Calculated properties

| formula | method | remark | penetration barrier through the sheet from the most stable site [eV] |
|---|---|---|---|
| 1T-SnS₂ monolayer, free-standing, with one top-side S point vacancy and one Ga atom | HSE06+rVV10 on r2SCAN+rVV10 geometries | not checked against measurements | 1.58 |
| one Ca atom on a free-standing 1H-WS₂ sheet with an isolated W vacancy | RPBE on r2SCAN+rVV10 geometries | not checked against measurements; leaving the opening costs more | 1.63 |